bismuth selenide (Bi₂Se₃) [#12], (100) surface plane, terminated by Se over Bi and Se, from the bulk band edges by HSE06 hybrid DFT => valence band maximum below the vacuum level 5.73 eV
β-MoO₃ [#14], (102) surface plane, terminated by O over MoO, from the bulk band edges by HSE06 hybrid DFT => valence band maximum below the vacuum level 9.24 eV [experimental value: MoO3 (Pnma): ionisation energy 9.5 eV]
lanthanum yttrium oxide (LaY₁₅O₂₄) [#5], (011) surface plane, terminated by 2 O over 4 O, from the bulk band edges by HSE06 hybrid DFT => valence band maximum below the vacuum level 6.81 eV
Rb₂PbSe₂O₈ [#166], (0001) surface plane, terminated by Rb over 3 O, from the bulk band edges by HSE06 hybrid DFT => valence band maximum below the vacuum level 5.51 eV
rubidium sodium sulfide (RbNaS) [#129], (100) surface plane, terminated by half a layer of RbNaS over RbNaS, from the bulk band edges by r²SCAN+rVV10 => valence band maximum below the vacuum level 3.95 eV
rubidium indium sulfide (RbInS₂) [#15], (110) surface plane, terminated by 2 S over In, from the bulk band edges by HSE06 hybrid DFT => valence band maximum below the vacuum level 6.07 eV
TlP5 [Pmc21], (010) surface, ending in Tl over P, from the bulk band edges by r2SCAN meta-GGA => valence band maximum below the vacuum level 4.84 eV
copper niobium oxide (CuNb₂O₆) [#60], (100) surface plane, terminated by half a layer of Cu over O, from the bulk band edges by HSE06 hybrid DFT => valence band maximum below the vacuum level 8.06 eV
In₂Ag₂TeS₃ [#5], (201̄) surface plane, terminated by Ag over S, from the bulk band edges by r²SCAN+rVV10 => valence band maximum below the vacuum level 5.68 eV
silver cadmium indium sulfide (AgCd₂InS₄) [#8], (001) surface plane, terminated by Ag over S, from the bulk band edges by r²SCAN+rVV10 => valence band maximum below the vacuum level 4.38 eV
ZnCdGe₂P₄ [#82], (001) surface plane, terminated by half a layer of P over ZnGe, from the bulk band edges by HSE06 hybrid DFT => valence band maximum below the vacuum level 5.87 eV
niobium vanadium oxide (NbVO₄) [#12], (110) surface plane, terminated by O over O and V, from the bulk band edges by HSE06 hybrid DFT => valence band maximum below the vacuum level 6.16 eV
barium calcium chromium oxide (BaCaCr₂O₈) [#164], (0001) surface plane, terminated by half a layer of Ba over O, from the bulk band edges by HSE06 hybrid DFT => valence band maximum below the vacuum level 6.74 eV
VIrGe [F-43m], (311) surface, ending in half a plane of Ir over Ge, from the bulk band edges by r2SCAN meta-GGA => valence band maximum below the vacuum level 4.70 eV
calcium indium antimonide (Ca₁₁InSb₉) [#45], (100) surface plane, terminated by 2 Ca over Sb, from the bulk band edges by HSE06 hybrid DFT => valence band maximum below the vacuum level 3.85 eV
lithium bismuth fluoride (LiBiF₆) [#148], (101̄4) surface plane, terminated by half a layer of F over half a layer of F and LiBiF₂, from the bulk band edges by r2SCAN meta-GGA => valence band maximum below the vacuum level 11.13 eV